molybdenum sulfide MoS2 (space group #194), 2H phase, stretched in the [0001] direction, transverse and shear stresses relaxed / r²SCAN+rVV10 / interatomic distance of the most elongated Mo-S neighbor pair at 15% strain in tension 2.405 Å